formula & case & functional & alloy formation energy referenced to the corresponding SnSe and PbSe sheets [meV atom⁻¹] \\
\hline
PbSe$_{2}$Sn & two-dimensional crystal & GGA-PBEsol & 2.043 \\